compound & system & functional & remark & shortest bond length Si-Si [Å] & longest bond length Si-Si [Å] & bond length Si-Br (to the adsorbate) [Å] \\
\hline
bare Si(100), with buckled dimers (p(2×2)) & surface Si atom (bonded to 3 Si, and to Br of the adsorbate; 0.3 Å below the adsorbate-free surface's top heavy atom) beside reacted HBr (split into Br (on Si) and H (on Si)), coverage 0.85 per nm² & r2SCAN+rVV10 & other products may be lower & 2.36 & 2.41 & 2.25 \\